First-principles data

initially bare amorphous InGaZnO$_{4}$, then with 6.0 HCl per nm² added, recoil ejection of ZnCl from the surface, E$_{recoil}$ = 4.814 eV applied to ZnCl as a whole along the outward surface normal, 1 Zn-O and 2 Zn-Cl surface bonds, Zn 1.76 Å below the topmost atom, 1.16 nm² cell, 0 K, single trajectory, desorbing fragment = kicked atoms and any ligands dragged along, minus those lost | r2SCAN molecular dynamics (remark: may be off, as the trajectory didn't conserve energy well; a learned potential made the glass) | force pulling the departing fragment back at t = 17.8 fs 1.47 eV/Å | force pulling the departing fragment back at t = 35.8 fs 1.32 eV/Å | force pulling the departing fragment back at t = 55.3 fs 1.33 eV/Å | force pulling the departing fragment back at t = 79.3 fs 1.56 eV/Å | force pulling the departing fragment back at t = 106.3 fs 1.25 eV/Å | force pulling the departing fragment back at t = 139.3 fs 0.77 eV/Å
initially bare Al(110), then modified (added Cl: 13.3 per nm²), recoil ejection of AlCl from the surface, kick along the outward normal to the group fragment of 1 Al and 1 Cl as a whole with ligands that it shared with its neighbours, which has 6 Al-Al and 1 Cl-Al bonds to the surface and whose Al lies 5.69 Å below the highest atom, 0.90 nm² cell at 0 K, one trajectory after a recoil of 6.039 eV, the departing fragment being the kicked atoms with any ligands that hung on them, less any that have broken away | r2SCAN molecular dynamics (remark: may be off, as the trajectory didn't conserve energy well) | force pulling the departing fragment back at t = 1067.74 fs 0.06 eV/Å | force pulling the departing fragment back at t = 1098.91 fs 0.29 eV/Å | force pulling the departing fragment back at t = 1145.66 fs 0.65 eV/Å
(111)-oriented Si slab terminated with one H per top atom and then given 5.2 I-for-H substitutions per nm², recoil ejection of SiI from the surface, kick along the outward normal to the group SiI as a whole, which has 3 Si-Si bonds to the surface and whose Si lies 2.45 Å below the highest atom, 1.15 nm² cell at 0 K, one trajectory after a recoil of 29.17 eV, the departing fragment being the kicked atoms with any ligands that hung on them, less any that have broken away | r2SCAN molecular dynamics | force pulling the departing fragment back at t = 8.77 fs 3.11 eV/Å | force pulling the departing fragment back at t = 17.8 fs 4.37 eV/Å | force pulling the departing fragment back at t = 26.93 fs 3.60 eV/Å | force pulling the departing fragment back at t = 36.19 fs 2.10 eV/Å | force pulling the departing fragment back at t = 45.59 fs 1.67 eV/Å | force pulling the departing fragment back at t = 55.16 fs 1.58 eV/Å
hydroxylated monoclinic HfO2(001), with 7.6 bridging OH per nm², then modified (added HF: 0.9 per nm²), recoil ejection of HfF from the surface, outward normal recoil of the entire HfF group, E = 18.02 eV (6 Hf-O bonds to the substrate, Hf depth 1.90 Å from the topmost atom), 1.06 nm² lateral cell, 0 K, 1 trajectory, ejected fragment = kicked atoms + ligands carried along − any that split off | r2SCAN molecular dynamics (remark: may be off, as the trajectory didn't conserve energy well) | force pulling the departing fragment back at t = 13.3 fs 4.87 eV/Å | force pulling the departing fragment back at t = 25.3 fs 4.85 eV/Å | force pulling the departing fragment back at t = 40.3 fs 5.19 eV/Å | force pulling the departing fragment back at t = 55.3 fs 4.28 eV/Å | force pulling the departing fragment back at t = 73.3 fs 3.49 eV/Å | force pulling the departing fragment back at t = 93.53 fs 2.72 eV/Å
monolayer of MoS2, then modified (S replaced by 2 O: 11.5 per nm²), recoil ejection of MoO4 from the surface, kick along the outward normal to the group MoO4 as a whole with ligands that it shared with its neighbours, which has 2 Mo-O and 3 O-Mo bonds to the surface and whose Mo lies 1.85 Å below the highest atom, 1.40 nm² cell at 0 K, one trajectory after a recoil of 24.06 eV, the departing fragment being the kicked atoms with any ligands that hung on them, less any that have broken away | r2SCAN molecular dynamics | force pulling the departing fragment back at t = 85.38 fs 0.82 eV/Å | force pulling the departing fragment back at t = 101.88 fs 3.33 eV/Å | force pulling the departing fragment back at t = 118.45 fs 4.58 eV/Å | force pulling the departing fragment back at t = 141.22 fs -0.38 eV/Å | force pulling the departing fragment back at t = 164.05 fs 3.06 eV/Å | force pulling the departing fragment back at t = 173.51 fs 1.03 eV/Å